Simulation summary

TiNb2Co2NiSi3 [Pnma] was studied in r²SCAN, Reuss's bound at 300 K, where its Reuss bulk modulus at 300 K by r2SCAN equals 210.5 GPa.